## SrTiPd6 (space group P4/mmm)
r2SCAN meta-GGA results
N(E<sub>F</sub>): 0.43 per eV per atom